According to PBEsol on r²SCAN geometries, an extra Ni atom in hydrogenated amorphous silicon carbide (SiC:H) with 42% H (charge +2, Fermi level at mid-gap, mean over cells' lowest sites) (remark: not checked against measurements; the glass is a bond-switching model) has an E_sol vs. bulk Ni of 3.47 eV and a solution energy relative to an isolated Ni atom of -1.99 eV. At the LAK on r²SCAN geometries level, an O atom (bonded to 2 In and 2 Ga at 1.87 to 2.42 Å) in amorphous In-Ga-O with In:Ga = 2:1 (no defects, quench #5) (remark: such values missed their lab check; a learned potential made the glass) shows a ¹⁷O quadrupole coupling constant (C_Q) of 2.32 MHz. According to RPBE//rev-vdW-DF2, COOH adsorbed on Ir(111) precovered with 1.9 hfac per nm² (1.61 nm² cell, hfac: hexafluoroacetylacetonate) (remark: the same calculation in rev-vdW-DF2 missed its lab check on clean surfaces; the clean surface's cell may differ in width) has an E_ads − E_ads(clean surface), positive if weaker of 0.71 eV. At the ωB97M-V with measured sublimation enthalpies level, the reaction 1/2 [Cu(iPr-amd)]2(g) + 7/6 AlCl3(g) → Cu(s) + 7/6 AlCl(g) + CH3CH(CH3)NCHCH3(g) + 2/3 CH2CCH2(g) + HCN(g) + 7/3 HCl(g) (iPr-amd: N,N'-diisopropylacetamidinate) (remark: this method missed its lab check) shows an enthalpy change of the reaction at 298 K of 7.12 eV.